| Formula | Symmetry | Case | Method | Result |
|---|---|---|---|---|
| LaInBiAs | P21/m | - | r2SCAN+rVV10 | average volume per atom 28 Å^3/atom |
| InAl2BiSb2 | I-4m2 | - | r2SCAN+rVV10 | crystallographic density D_x 5.41 g/cm^3; energy relative to the most stable decomposition products 39 meV/atom; crystal binding energy relative to isolated atoms 3.18 eV atom⁻¹ |
| Hf2As3 | P4/nmm | - | r2SCAN | average volume per atom 20 Å^3/atom |
| SrPtAs2 | P21/c | - | r2SCAN | magnetic moment per atom 0.0 μ_B/atom |
| NiCu3 | Pm-3m | - | r2SCAN with the coupling to phonons | electronic heat capacity coefficient calculated with r2SCAN, after any correction for spin-orbit interaction 4.81 mJ/(mol K²) |
| Ta3B2 | P4/mbm | (110) slab | r2SCAN | surface energy γ 3.6 J m⁻² |
| Be2SiS4 | I-42m | - | HSE06 | computed band gap E_g 3.8 eV |
| SrZnGaSi5As2 | P-3m1 | - | r2SCAN | modulus of rigidity (G) 54 GPa; modulus of elasticity 131 GPa |
| wurtzite GeSi | P63mc | (11-20) surface | r2SCAN | surface energy γ 1.2 J m⁻² |
| Zn2Sn2As3P | C2 | (010) slab | r2SCAN+rVV10 | surface energy γ 0.9 J m⁻² |
| BeCdSi2P4 | I-4 | - | r2SCAN | magnetic moment per atom 0.0 μ_B/atom |
| CuAsTe2 | Pnma | - | r2SCAN+rVV10 | bulk modulus 39 GPa |
| Ba2SrCr2MoO9 | P63/mmc | - | a learned potential, Reuss's bound at 300 K, on a structure that the potential relaxed and DFT didn't | MLIP-predicted bulk modulus (Reuss average) at 300 K 140.5 GPa |
| Cs4Te3O9 | C2 | - | HSE06 | magnetic moment per atom 0.0 μ_B/atom |
| Ba6Pb10Zr5O16S10 | I4/mmm | - | r2SCAN | bulk modulus 85 GPa |
| ordered Mg0.2Zn0.8Se | P3m1 | (11-21) slab | r2SCAN | surface energy γ 0.5 J m⁻² |
| Cd2Ni3O8 | C2/m | temperature: 600, bands: hse06, carriers: holes, doping: 19 | AMSET without the carriers' screening of phonons (r2SCAN's bands fitted to HSE06's, with spin-orbit coupling) | hole mobility at 600 K (AMSET) 2 cm² V⁻¹ s⁻¹; μ_h (AMSET, 600 K, second-best axis) 3 cm² V⁻¹ s⁻¹; POP share of the total hole scattering rate at 600 K (pure crystal) 96 %; intrinsic hole–polar-phonon scattering rate at 600 K 197.6 per ps; hole drift mobility μ computed using AMSET at a carrier density of 10¹⁹ cm⁻³ and 600 K 2 cm² V⁻¹ s⁻¹; AMSET electrical conductivity at 600 K for a hole concentration of 10¹⁹ cm⁻³ 3 S/cm |
| Ag3Sn4 | R-3m | - | r2SCAN | magnetic moment per atom 0.0 μ_B/atom |
| ordered HgAs0.5P1.5 | Pc | - | r2SCAN+rVV10 | average volume per atom 24 Å^3/atom |
| LiPd3Ge2O6 | C2/m | - | r2SCAN | crystallographic density D_x 7.27 g/cm^3; energy relative to the most stable decomposition products -3 meV/atom; crystal binding energy relative to isolated atoms 4.56 eV atom⁻¹; electronic DOS g(E_F) 0.11 per eV per atom |
| Rh4Be3Al | Im-3m | - | r2SCAN | magnetic moment per atom 0.0 μ_B/atom |
| CaLaAlSiO6 | F-43m | - | r2SCAN | average volume per atom 10 Å^3/atom |
| CoGaO3 | C2/m | temperature: 300 | Boltzmann equation in the hybrid HSE06 | average κ_L at 300 K (HSE06, BTE) 49.73 W/m-K; smallest principal value of the lattice thermal conductivity tensor at 300 K (HSE06) 28.6 W/m-K; κ_L anisotropy (max/min) at 300 K from the HSE06 phonon BTE 2.75; average phonon linewidth-to-frequency ratio at 300 K from the Boltzmann transport equation with HSE06 0.49 %; ratio of coherences' conductivity κ_C to total lattice thermal conductivity at 300 K (Boltzmann equation, HSE06) 0.32 % |
| BiScCl6 | C2 | - | r2SCAN | ΔE_f -1.8 eV atom⁻¹ |
| SnAs2 | Pnnm | - | a learned potential, on a structure that the potential relaxed and DFT didn't | volume after relaxation with a machine-learning interatomic potential instead of DFT 24.15 Å^3/atom; formation energy from a machine-learning potential on its own relaxed structure without DFT relaxation 0.007 eV atom⁻¹; MLIP energy above competing phases (MLIP-relaxed structure, no DFT relaxation) 79 meV/atom |
| ErBO3 | C2/c | - | r2SCAN | crystallographic density D_x 7.10 g/cm^3; energy relative to the most stable decomposition products -62 meV/atom |
| Cs3AlBi2 | P21/c | - | r2SCAN+rVV10 | ΔE_f -0.5 eV atom⁻¹ |
| Mn2PtO6 | Pbcn | - | r2SCAN+U | magnetic moment per atom 0.0 μ_B/atom |
| MgIn2P12N22 | Pm | temperature: 300 | r2SCAN | phonon thermal conductivity along the c axis at 300 K from r2SCAN Boltzmann transport calculations 3.94 W/m-K |
| ZrMo8O26 | P-1 | - | an optimally tuned hybrid (PBE-based) | tuned SR EXX fraction 21.1 %; Wannier function spread (tuning orbital) 1.16 Å² |
| CuReO4 | P3121 | temperature: 300 | Boltzmann equation in PET-MAD, on a structure that the potential relaxed and DFT didn't | phonon ⟨Γ/ω⟩ at 300 K (MLIP, BTE) 40.81 % |
| BeGa2GeN4 | I-42m | temperature: 300, mass of: Be, mass: 65.4 | Boltzmann equation in r2SCAN+rVV10, with Be's mass set to 65.4 | wave-like tunneling fraction of the lattice thermal conductivity at 300 K from the Boltzmann transport equation in r2SCAN with the mass of one element altered 0.23 %; four-phonon scattering fraction for heat-carrying modes at 300 K from the Boltzmann transport equation with r2SCAN and an altered atomic mass for one element 3.4 %; mean free path above which phonons carry half of the heat at 300 K (Boltzmann transport equation, r²SCAN, altered mass for one element) 130.2 nm; a-axis lattice thermal conductivity κ_lat at 300 K with mass substitution on one element (r2SCAN, phonon BTE) 63.07 W/m-K; κ_L along b at 300 K (r2SCAN, phonon BTE, modified mass for one element) 63.07 W/m-K; κ_ph ∥ c (300 K, phonon BTE, DFT-r2SCAN, modified mass for one element) 65.05 W/m-K |